{"compound": "amorphous InGaZnO4 of low density (5.24 g/cm³)", "system": "O atom (bonded to 2 In and 1 Ga; 3.68 Å from the defect) at an O vacancy (charge +2; the missing O was bonded to 3 In and 1 Zn; nearest metals In at 2.4 Å, In at 2.6 Å, Zn at 2.8 Å, In at 3.2 Å and Zn at 3.3 Å)", "method": "LAK on r²SCAN geometries", "remark": "such values missed their lab check; a learned potential made the glass; includes a lasting rearrangement of the glass", "nuclear quadrupole coupling constant C_Q of ¹⁷O [MHz]": 4.66}